Computed values

Within SevenNet-l3i5 (machine-learned potential), SnInNaO4 (Pmc2_1, no. 26) is found to have a volume per atom of 13.1 A^3/atom.